With r2SCAN, we obtain for Co6Al5Ga3 (Pm) (Pm order with 42% unlike pairs) a density of 6.524 g/cm³, a ⟨dNN⟩ of 2.407 angstrom, a cell length a of 6.805 angstrom, a unit-cell parameter b of 4.000 angstrom, a unit-cell edge length c of 6.927 angstrom and a conventional unit cell angle β of 109.7 °.
Calculations on Mg2SnTe4 (I-42m) with HSE06 yield a density of 4.399 g/cm³, a ⟨dNN⟩ of 2.772 angstrom, a cell length a of 6.509 angstrom, a unit-cell edge length c of 12.08 angstrom and an average Sn-site bond length (4 nearest neighbors) of 2.760 angstrom.
Calculations on B5NAs4 (R3m) with r2SCAN yield a density of 4.985 g/cm³, a ⟨dNN⟩ of 1.923 angstrom, a cell length a of 3.272 angstrom, a unit-cell edge length c of 39.65 angstrom and an average N-site bond length (4 nearest neighbors) of 1.857 angstrom.
With r2SCAN, we obtain for ZrTiMoPd (P4mm) a density of 8.280 g/cm³, a ⟨dNN⟩ of 2.774 angstrom, a cell length a of 3.265 angstrom, a unit-cell edge length c of 6.423 angstrom and an average Zr-site bond length (14 nearest neighbors) of 3.025 angstrom.
With r2SCAN, we obtain for YNiPb (P63/mmc) a density of 9.222 g/cm³, a ⟨dNN⟩ of 2.810 angstrom, a cell length a of 4.553 angstrom, a unit-cell edge length c of 7.118 angstrom and an average Ni-site bond length (3 nearest neighbors) of 2.629 angstrom.
With r2SCAN, we obtain for Ta8Nb2VMo (I4/mmm) a density of 14.09 g/cm³, a ⟨dNN⟩ of 2.806 angstrom, a cell length a of 4.618 angstrom, a unit-cell edge length c of 19.68 angstrom and an average V-site bond length (8 nearest neighbors) of 2.775 angstrom.
Calculations on HfNbMo2N4 (P-3m1) (P-3m1-ordered, unlike-pair fraction 0%) with PBEsol yield a density of 10.43 g/cm³, a ⟨dNN⟩ of 2.158 angstrom, a cell length a of 2.959 angstrom and a unit-cell edge length c of 21.81 angstrom.
In experiments on unstrained HgS (black, cubic, F-43m), the density is 7.7 g/cm³ (298 K). Calculations on beta-mercury(II) sulfide (under biaxial strain of +1.5% in the (001) plane) with r2SCAN yield a density of 7.338 g/cm³, a ⟨dNN⟩ of 2.577 angstrom, a minimum distance from Hg to its nearest neighbors of 2.577 angstrom, a longest Hg bond length in the first coordination shell of 2.577 angstrom and a strain perpendicular to the (001) plane of -2.386 %.
With HSE06, we obtain for ZnPbHg4S2Se4 (Cm) a density of 7.074 g/cm³, a ⟨dNN⟩ of 2.541 angstrom, a cell length a of 7.423 angstrom, a unit-cell parameter b of 12.79 angstrom, a unit-cell edge length c of 7.201 angstrom and a conventional unit cell angle β of 91.53 °.
With r2SCAN, we obtain for Cs2La2Bi2S (I4/mmm) a density of 5.329 g/cm³, a ⟨dNN⟩ of 3.235 angstrom, a cell length a of 5.618 angstrom, a unit-cell edge length c of 19.62 angstrom and an average La-site bond length (2 nearest neighbors) of 2.809 angstrom.
With r2SCAN, we obtain for KBaI2Br (P4/mmm) (at 1.5 GPa) a density of 3.286 g/cm³, a ⟨dNN⟩ of 3.403 angstrom and a minimum distance from Ba to any other atom of 3.016 angstrom.
Calculations on Hf3Te4 (R-3m) with rev-vdW-DF2 yield a density of 9.411 g/cm³, a ⟨dNN⟩ of 2.886 angstrom and an average Hf-site bond length (6 nearest neighbors) of 2.920 angstrom.
Calculations on ordered Mg0.25Cd0.25Hg0.5Se (P3m1) (P3m1-ordered, unlike-pair fraction 10%) with HSE06 yield a density of 6.190 g/cm³, a ⟨dNN⟩ of 2.638 angstrom, a cell length a of 4.334 angstrom and a unit-cell edge length c of 28.16 angstrom.
Calculations on Ba2SrSn3O9 (Cmmm) with PBEsol yield a density of 6.905 g/cm³, a ⟨dNN⟩ of 2.215 angstrom, a cell length a of 5.807 angstrom, a unit-cell parameter b of 17.41 angstrom, a unit-cell edge length c of 4.104 angstrom and an average Sn-site bond length (6 nearest neighbors) of 2.052 angstrom.
Calculations on ordered Sn1.5Si2.5C3 (R3m) with r2SCAN yield a density of 4.539 g/cm³, a ⟨dNN⟩ of 1.961 angstrom, a cell length a of 3.262 angstrom, a unit-cell edge length c of 67.72 angstrom and an average C-site bond length (4 nearest neighbors) of 1.970 angstrom.
With r2SCAN, we obtain for cadmium orthosilicate (Pbam) a density of 6.913 g/cm³, a ⟨dNN⟩ of 1.939 angstrom, a cell length a of 5.449 angstrom, a unit-cell parameter b of 9.587 angstrom, a unit-cell edge length c of 2.915 angstrom and an average Si-site bond length (6 nearest neighbors) of 1.844 angstrom.
With PBEsol, we obtain for LaErCu2Si2 (P-3m1) a density of 7.079 g/cm³, a ⟨dNN⟩ of 2.615 angstrom, a cell length a of 4.151 angstrom, a unit-cell edge length c of 7.694 angstrom and an average Er-site bond length (12 nearest neighbors) of 2.969 angstrom.
Calculations on SbAlO3 (Cm) with r2SCAN yield a density of 5.494 g/cm³, a ⟨dNN⟩ of 1.868 angstrom, a cell length a of 5.204 angstrom, a unit-cell parameter b of 5.162 angstrom, a unit-cell edge length c of 4.434 angstrom and a conventional unit cell angle β of 93.17 °.
Calculations on MnGeSb2O8 (Cmmm) with r2SCAN (remark: not the ground state) yield a density of 6.237 g/cm³, a ⟨dNN⟩ of 1.951 angstrom, a cell length a of 6.404 angstrom, a unit-cell parameter b of 6.655 angstrom, a unit-cell edge length c of 6.236 angstrom and an average Ge-site bond length (6 nearest neighbors) of 1.916 angstrom.
Calculations on ordered Sn3PbTe0.5Se3.5 (I4/mmm) with r2SCAN yield a density of 6.550 g/cm³, a ⟨dNN⟩ of 3.005 angstrom, a cell length a of 6.125 angstrom, a unit-cell edge length c of 24.42 angstrom and an average Pb-site bond length (6 nearest neighbors) of 3.078 angstrom.
With r2SCAN, we obtain for Y4Ir7Pb6 (Im-3m) (ε_[001] = +0.5%, uniaxial) a density of 13.96 g/cm³, a ⟨dNN⟩ of 2.857 angstrom, a minimum distance from Ir to its nearest neighbors of 2.767 angstrom, a longest Ir bond length in the first coordination shell of 3.144 angstrom and an average lateral strain of -0.132 %.
Calculations on Ca2Au4GaGe3 (P-4m2) with PBEsol yield a density of 9.595 g/cm³, a ⟨dNN⟩ of 2.681 angstrom, a cell length a of 4.286 angstrom, a unit-cell edge length c of 10.89 angstrom and an average Ca-site bond length (16 nearest neighbors) of 3.369 angstrom.
With r2SCAN, we obtain for TiV2Cr (Fm-3m) a density of 6.233 g/cm³, a ⟨dNN⟩ of 2.594 angstrom, a cell length a of 5.991 angstrom and an average Cr-site bond length (8 nearest neighbors) of 2.594 angstrom.
Calculations on Sc3Ti3FeBiSb (P-62m) with r2SCAN yield a density of 5.970 g/cm³, a ⟨dNN⟩ of 2.741 angstrom, a cell length a of 7.350 angstrom and a unit-cell edge length c of 7.908 angstrom.